First-principles data

Q: What does DFT (LDA) give for Sc₃Cu₃Se₄S₂ (Cm) (remark: doubtful)?
A: The mean electron mass is 0.71 electron masses.

Q: What does DFT-PBEsol give for Ti₃Cu₂Al₄ (001) (C2/m) (6.8 Å film)?
A: The surface energy is 1.87 J/m².